Calculated properties

- bare (10-10)-oriented β-Si3N4 surface, surface Si atom (bonded to 3 N, and to Cl of the adsorbate; 0.4 Å above the adsorbate-free surface's top heavy atom) beside reacted SiH2Cl2 (split into ClH2Si (on N) and Cl (on Si)), surface coverage 0.76 nm⁻²: PBEsol ΔSCF on r2SCAN+rVV10 geometries (remark: its lab check passed, but had no case like this; other products may be lower) BE(Si 2p3/2) relative to E_vac of the surface prior to adsorption (single-line experimental calibration) 107.95 eV, Si 2p3/2 relative binding energy (substrate line set to zero) 0.68 eV
- step Ru(1,3-CHD)* + O* ⟶ Ru* + cyclo[CH(O)CH2CH2CHCHCH]* on the (10-11) surface of Ru, chd: 1,3-cyclohexadiene: harmonic transition-state theory on rev-vdW-DF2 (remark: this method missed its lab check on barriers; an adsorbate's ring lies on the surface, and has nearly left its metal; the saddle is only one stage's, and another may be higher; DFT didn't follow the whole path) lg(kf/s⁻¹) at 200 °C, site-normalised, unit coverages -8.5, lg(kf/s⁻¹) at 300 °C, site-normalised, unit coverages -4.9, lg(kf/s⁻¹) at 400 °C, site-normalised, unit coverages -2.4